Calculated properties

hexagonal AsBaCaH [P6₃mc, No. 186]
functional: PBEsol
computed minimum direct energy gap: 1.766 eV